Calculated properties

We ran r2SCAN ΔSCF on r2SCAN+rVV10 geometries on a surface Hf atom (bonded to 3 O and 4 F, and to O of the adsorbate; 2.1 Å below the adsorbate-free surface's top heavy atom) beside intact adsorbed MeOH on monoclinic HfO$_2$(-111) fluorinated to 18.3 F atoms/nm² (areal coverage of 0.76 per square nanometer) (remark: its lab check passed, but had no case like this; the surface is metastable, as it has a lower form; a bond of the surface opens; less sure for a transition metal in a compound) and found that its Hf 4f7/2 relative binding energy (substrate line set to zero) is 1.02 eV, its initial-state part of BE(Hf 4f7/2) − BE(substrate Hf 4f7/2) is 0.76 eV and its Hf 4f7/2 XPS shift due to final-state effects, measured from the substrate's own peak is 0.26 eV.